When Mg2HfO4 [C2/m, monoclinic] is calculated with HSE06+BSE, the binding energy of the lowest Q = 0 exciton is 0.553 eV, the lowest optically allowed excitonic transition energy is 5.001 eV and the n at 589 nm including e–h interaction is 1.874. When BaSrF4 [P4/mmm] (1 + 1 superlattice) is calculated with HSE06+BSE, the binding energy of the lowest Q = 0 exciton is 1.444 eV, the lowest optically allowed excitonic transition energy is 7.296 eV and the n at 589 nm including e–h interaction is 1.602. When B3 beryllium sulphide is calculated with HSE06+BSE (remark: doubtful: the k-points may have missed a band edge, or a crossing of bands), the binding energy of the lowest Q = 0 exciton is 0.377 eV. When LuNbO4 (lutetium orthoniobate) [I4_1/amd, tetragonal] (at a pressure of 6 GPa) is calculated with HSE06+BSE (remark: doubtful), the binding energy of the lowest Q = 0 exciton is 0.575 eV and the n at 589 nm including e–h interaction is 2.102.